Simulation summary

Compound, Space group, Functional, Elastic constant (C11) [GPa], Elastic constant (C12) [GPa], Elastic constant (C13) [GPa], Elastic constant (C22) [GPa], Elastic constant (C23) [GPa], Elastic constant (C33) [GPa]
Sc2 Zn2 Zr1, "Cmcm, No. 63", r²SCAN, 115, 68.7, 68.3, 163, 25.9, 157